We ran r²SCAN+rVV10 on a surface Ru atom (bonded to H, 6 Al and 4 Ru; level with the adsorbate-free surface's top heavy atom) beside intact adsorbed HfCp(NMe2)3 on bare RuAl (110) substrate (adsorbed at an areal density of 1.00/nm²) (remark: partly dissociated, with a bond stretched by over 18%; at best metastable, as a reacted form is lower) and found that its bond distance R(Ru–H) is 2.07 angstrom, its length of the shortest ruthenium–aluminum bond is 2.57 angstrom, its longest Ru–Al bond length is 2.62 angstrom, its shortest Ru-Ru bond distance is 2.88 angstrom and its maximum Ru–Ru bond length is 3.01 angstrom.

When a Ga atom (bonded to 5 O; 3.59 Å from the defect) at an O vacancy holding one H (charge -1; as H on metal; the missing O was bonded to 1 In and 2 Ga; nearest metals Ga at 1.6 Å, Ga at 2.2 Å, In at 2.5 Å, Ga at 2.7 Å and Ga at 3.5 Å) in amorphous oxide with a metal composition of In:Ga:Zn = 2:3:1 is calculated with r2SCAN (remark: such values missed their lab check; a learned potential made the glass; it may ionize in a larger cell; metals trap two of the electrons, and in HSE06 such forms are almost never as stable as charge +1), the ⁷¹Ga QCC (C_Q) is -20.8 MHz and the quadrupolar asymmetry parameter η_Q is 0.59.

When an O atom (bonded to 2 In and 2 Zn; 3.45 Å from the defect) at an O vacancy (charge 0; the missing O was bonded to 1 In, 1 Ga and 2 Zn; nearest metals Ga at 1.7 Å, Zn at 1.8 Å, Zn at 1.9 Å, In at 2.6 Å and Ga at 3.3 Å) in amorphous oxide with a metal composition of In:Ga:Zn = 3:1:2 is calculated with LAK on r²SCAN geometries (remark: such values missed their lab check; a learned potential made the glass), the ¹⁷O QCC (C_Q) is 1.34 MHz.

We ran HSE06 on the P(B) defect in hexagonal BN (μ_i = μ_i(pure element) for every species) (remark: not checked against measurements) and found that its ΔH_f (E_F = E_VBM + E_g/2) is 3.81 eV, its favored charge state for the Fermi level at the gap center is 0.00 e, its E_form at the VBM (q = +2) is 0.88 eV, its E_form at the VBM (q = +1) is 2.21 eV and its E_form at the VBM (q = 0) is 3.81 eV.

We ran PBE0-D3(BJ)//ωB97X-D3(BJ) on gaseous RuF4 (name: ruthenium tetrafluoride) and found that its electronic energy of the singlet state with respect to the quintet state is 0.75 eV and its E(triplet) − E(quintet) is 0.62 eV.

When *CH3NH → *CH2NH + *H on Mo3Si(110) (Si-terminated) is calculated with rev-vdW-DF2, the carbon-hydrogen distance in the activated complex (bond being broken) is 1.63 angstrom, the TS imaginary mode frequency with a frozen slab (absolute value) is 874 cm-1, the q_ads(TS), net Bader charge is -0.85 e and the E_ZPE(TS) − E_ZPE(IS) is -0.16 eV.

When a two-atom system of uncharged Sc and Co in free space (zero of energy at infinitely separated atoms, lowest electronic state obtained) is calculated with scalar-relativistic PBE0 (remark: not checked against measurements), the V(r = 0.2 Å) is 10563.0 eV, the V(r = 0.25 Å) is 6485.1 eV, the V(r = 0.3 Å) is 4152.0 eV, the V(r = 0.35 Å) is 2786.1 eV, the V(r = 0.4 Å) is 1957.9 eV and the V(r = 0.45 Å) is 1428.5 eV.

We ran PBE0-D3(BJ)//ωB97X-D3(BJ) on the product complex of the gas-phase ligand exchange Ir(acac)(CO)2 + Zn(C2H5)2 → Ir(C2H5)(CO)2 + Zn(C2H5)(acac) (singlet; acac: acetylacetonate) (remark: not checked against measurements) and found that its enthalpy minus the summed enthalpies of the isolated reactants, all at 298 K is -44.4 kJ mol⁻¹.